{"formula": "MnBa₂Ge₂O₇", "sg": "P4̄2₁m", "xc": "DFT-r2SCAN", "compression modulus [GPa]": 79}